Computed values

## polar orthorhombic (Pca21) Hf₀.₅Zr₀.₅O₂ with Pb on 3.12% of the cation sites and compensating vacancies on 1.56% of the O sites, fully relaxed Zr₁₆Hf₁₅PbO₆₃ supercell, one special quasi-random structure
r2SCAN+rVV10 results
ρ: 8.244 g/cm³
effective frequency of the polar lattice vibrations: 303 cm⁻¹

## wurtzite Al₀.₆₇Sc₀.₃₃N co-doped with Zn (2.08% of cation sites) and Si (2.08% of cation sites), fully relaxed Al₃₀Sc₁₆SiZnN₄₈ supercell, one special quasi-random structure
r2SCAN+rVV10 results
ρ: 3.450 g/cm³
effective frequency of polar phonons polarized perpendicular to c: 611 cm⁻¹
effective polar optical phonon frequency parallel to the c axis: 488 cm⁻¹

## amorphous Ni55W45, without spin
PBEsol on rescaled r2SCAN cells results
remark: not checked against measurements; a learned potential made the glass
ρ: 14.89 g/cm³

## amorphous SiBCN with 8% H
r2SCAN+rVV10 results
remark: the glass is a bond-switching model
ρ: 2.40 g/cm³

## polar o-phase of ZrO₂ (Pca2_1) with Sn substituting 6.25% of the cations and 3.12% of the O sites left vacant without charge compensation, fully relaxed Zr₃₀Sn₂O₆₂ supercell, one special quasi-random structure
r2SCAN+rVV10 results
ρ: 6.045 g/cm³
effective frequency of the polar lattice vibrations: 298 cm⁻¹

## monoclinic (P21/c) Hf0.5Zr0.5O2 with Si on 6.25% of the cation sites, clamped to the polar phase's (111) plane at +1% biaxial strain, in its own lowest orientation, one quasi-random Hf15Zr15Si2O64 cell
r2SCAN+rVV10 results
remark: the monoclinic phase is strongly distorted
ρ: 7.559 g/cm³
effective frequency of the polar lattice vibrations: 275 cm⁻¹

## La-doped wurtzite AlN with La on 16.7% of cation sites, (0001) film, -3% biaxial strain, one Al₄₀La₈N₄₈ SQS
r2SCAN+rVV10 results
ρ: 4.357 g/cm³
effective frequency of polar phonons polarized perpendicular to c: 546 cm⁻¹
effective polar optical phonon frequency parallel to the c axis: 498 cm⁻¹

## CaAl₄ (#139), randomly placed Al vacancies, 6.0 defects per 100 lattice sites, i.e. 8% of the Al sublattice
PBEsol results
remark: the lattice partly rebuilt itself on relaxing; a cell changed shape, which a film might not allow
mass density: 2.38 g/cm³
volume dilatation referred to a perfect lattice of as many sites (uncertain by no less than 0.5 percentage points): -5.9 %